Simulation summary

compound, space group, system, theory, remark, result
Ga6O14Sr5, No. 14, "point defect V_O, Wyckoff site 4e at 0.1, 0.18, 0.84, growth conditions giving the lowest defect formation energy", r2SCAN with HSE06 band edges, further charges may be stable, formation energy at the VBM for charge state +2 -4.31 eV; formation energy at the VBM for charge state +1 -1.01 eV; formation energy at the VBM for charge state 0 1.04 eV
CaO9Sr2Ti3, No. 6, "point defect V_O, 1b lattice site, (x, y, z) = (0.57, 0.5, 0.98), growth limit where this defect forms most easily", r2SCAN with HSE06 band edges, further charges may be stable, formation energy at the VBM for charge state +2 -6.73 eV
Al4CdSSb4, No. 160, "point defect Er_Cd, defect formation energy minimized over growth conditions", r2SCAN+rVV10 with HSE06 band edges, further charges may be stable, formation energy at the VBM for charge state +1 0.74 eV; formation energy at the VBM for charge state -1 3.35 eV
Al2O3, -, "interstitial S diffusion, corundum, 2- charge state", CCSD(T) embedded in RPA+, this method missed its lab check, migration energy barrier for 3D percolation 2.39 eV
monoclinic Ba2MgO7Si2, -, "point defect N_O, Wyckoff 4e, x = 0, y = 0.33, z = 0.25", DD-RSH-CAM, -, donor level (+1/0) above E_v 2.31 eV; donor level (+1/0) below E_c 6.15 eV; acceptor level (0/-1) above E_v 3.97 eV; acceptor level (0/-1) below E_c 4.48 eV
Mg4VO5, I4/m, "(110) surface, ending in half a plane of VO over MgO", r2SCAN+U, -, "V magnetic moment (topmost sites, within atomic spheres) 2.14 Bohr magnetons"
La5Rh4, Pnma, "(010) surface, ending in Rh over La", r2SCAN, -, work function 3.32 eV
BeSiAsP, I212121, O on As's site, r2SCAN with HSE06 band edges, -, number of unpaired electrons in the +1 charge state 0.00; number of unpaired electrons in the 0 charge state 1; number of unpaired electrons in the -1 charge state 0.00